Calculated properties

r2SCAN run on quartz-type GeO₂, pair made of phosphorus replacing germanium and hafnium replacing germanium, charge +1, C1 symmetry, local vibrational mode: the 5th highest of 9, in a phonon gap finished: angle of the motion from the c axis (for the defect's P) = 81 degrees
r2SCAN run on GaN, pair made of boron replacing gallium and aluminum replacing gallium, charge +1, Cs symmetry, local vibrational mode: the 10th highest of 10 found about its light atoms, in a phonon gap (remark: further local modes may be missing) finished: angle of the motion from the c axis (for the defect's Al) = 51 degrees